ordered Hf0.5Zr0.5Ta2 (F-43m, no. 216) by r2SCAN meta-GGA → lattice parameter a 7.834 angstrom
InAlPSb (P3m1), Bi substituting for Sb, 11.1% Bi by r2SCAN meta-GGA → lattice parameter a 4.223 angstrom, unit-cell edge length c 7.093 angstrom, mean distance between the dopant and its 4 nearest neighbours 2.763 angstrom, per-atom volume change ΔV/V_0 0.468 %
potassium metaniobate (Pm, no. 6), Hf-on-K substitution, 1 of 6 replaced by r2SCAN meta-GGA → lattice parameter a 4.012 angstrom, b lattice parameter 3.999 angstrom, unit-cell edge length c 4.017 angstrom, per-atom volume change ΔV/V_0 -0.971 %
Cu3AsS4 (P-43m), Au substituting for As, 1 in 4 by r2SCAN meta-GGA → lattice parameter a 5.266 angstrom, mean distance between the dopant and its 4 nearest neighbours 2.421 angstrom, per-atom volume change ΔV/V_0 0.391 %
4H-SnS2 (P63mc), Ca substituting for Sn, 1 in 8 by rVV10 → lattice parameter a 3.795 angstrom, unit-cell edge length c 11.27 angstrom, mean distance between the dopant and its 6 nearest neighbours 2.747 angstrom, per-atom volume change ΔV/V_0 -0.999 %
InGaZnO4 (R3m), Hf substituting for Zn, 1 in 4 by r2SCAN meta-GGA → lattice parameter a 3.349 angstrom, unit-cell edge length c 26.43 angstrom, mean distance between the dopant and its 4 nearest neighbours 1.985 angstrom, per-atom volume change ΔV/V_0 4.976 %
Ru2NiCuAl4 (I4mm, no. 107) by r2SCAN meta-GGA → lattice parameter a 4.020 angstrom, unit-cell edge length c 12.69 angstrom, mass density 6.999 g/cm^3, average nearest-neighbor distance ⟨d_NN⟩ 2.506 angstrom, shortest nearest-neighbor distance 2.472 angstrom
Mg3IrGa3Ge2 (P31m, no. 157), Sb-on-Ge substitution, 1 of 6 replaced by r2SCAN meta-GGA → lattice parameter a 6.869 angstrom, unit-cell edge length c 3.943 angstrom, mean distance between the dopant and its 9 nearest neighbours 2.920 angstrom, per-atom volume change ΔV/V_0 2.565 %
alpha-Ga4GeO8, P-on-O substitution (next to 1 Ga and 2 Ge), 1 of 24 replaced by HSE06 hybrid DFT → lattice parameter a 12.19 angstrom, b lattice parameter 3.033 angstrom, unit-cell edge length c 9.605 angstrom, mean distance between the dopant and its 3 nearest neighbours 2.282 angstrom, per-atom volume change ΔV/V_0 2.381 %
Ca2PdZn4Si3 (P-4m2, no. 115), Au-on-Zn substitution (site 3 of 3), 1 of 12 replaced by r2SCAN meta-GGA → lattice parameter a 4.122 angstrom, unit-cell edge length c 10.58 angstrom, mean distance between the dopant and its 5 nearest neighbours 2.645 angstrom, per-atom volume change ΔV/V_0 1.401 %
Ba3Zn2Sn2 (C2/m, no. 12), Cs-on-Ba substitution (8-fold site), 1 of 12 replaced by r2SCAN meta-GGA → lattice parameter a 12.65 angstrom, b lattice parameter 5.133 angstrom, unit-cell edge length c 8.208 angstrom, mean distance between the dopant and its 8 nearest neighbours 3.707 angstrom, per-atom volume change ΔV/V_0 0.855 %
ordered Hf2Ge0.5Si0.5 (P4/mcc, no. 124) by r2SCAN meta-GGA → lattice parameter a 6.580 angstrom, unit-cell edge length c 5.229 angstrom, mass density 11.95 g/cm^3, average nearest-neighbor distance ⟨d_NN⟩ 2.731 angstrom, shortest nearest-neighbor distance 2.614 angstrom
tricalcium divanadate (C2/m, no. 12), Fe-on-Ca substitution (site 1 of 2), 1 of 12 replaced by HSE06 hybrid DFT → lattice parameter a 10.07 angstrom, b lattice parameter 5.518 angstrom, unit-cell edge length c 6.610 angstrom, per-atom volume change ΔV/V_0 -0.459 %
C15 NbCo2 (Fd-3m), Pt substituting for Nb, 1 in 8 by r2SCAN meta-GGA → lattice parameter a 6.769 angstrom, mean distance between the dopant and its 16 nearest neighbours 2.804 angstrom, per-atom volume change ΔV/V_0 4.299 %
palmierite-type barium orthovanadate by DFT (PBEsol) → lattice parameter a 5.736 angstrom, unit-cell edge length c 21.16 angstrom [measured: a = 5.762, c = 21.29 Å (Sr3(PO4)2 type, single crystal, X-ray diffraction)]
yttrium monoaluminate (Pnma, no. 62), Se-on-Al substitution, 1 of 8 replaced by HSE06 hybrid DFT → lattice parameter a 5.534 angstrom, b lattice parameter 7.340 angstrom, unit-cell edge length c 5.200 angstrom, mean distance between the dopant and its 6 nearest neighbours 2.109 angstrom, per-atom volume change ΔV/V_0 4.215 %